First-principles data

IrNiO<sub>4</sub>(001) slab (P2/c, no. 13), film thickness 7.5 Å
functional: r2SCAN
vacuum work function: 6.15 eV

LaFeSi<sub>2</sub>(100) slab (Cmcm, no. 63), film thickness 6.2 Å
functional: r2SCAN
vacuum work function: 3.77 eV

ZrCoGe(100) slab (P4/nmm, no. 129), film thickness 3.8 Å
functional: PBEsol
vacuum work function: 4.26 eV

Mg<sub>2</sub>Ga(10-10) slab (P6<sub>3</sub>/mmc, no. 194), film thickness 10.8 Å
functional: PBEsol+D3(BJ)
vacuum work function: 3.89 eV